DFT results

an interstitial O2 molecule in amorphous InGaZnO4, at a site beside a void where it rests at charge 0 as a triplet O2 molecule, with O bonded to In at 2.62 Å, and O bonded to no metal; DFT-r2SCAN (remark: a learned potential made the glass; not checked against measurements, and a related check on crystals missed; one site in one model; includes a lasting rearrangement of the glass); defect correlation energy U_eff: -0.19 eV